[DFT (LDA)] hcp Ru [P63/mmc], (0001) surface, 4.3 Å film: density of states within about 0.2 eV of the Fermi energy = 1.369 states/eV per atom
[DFT-PBEsol] TiMoS4 [Cm], sheet, 2 layers: density of states within about 0.2 eV of the Fermi energy = 0.547 states/eV per atom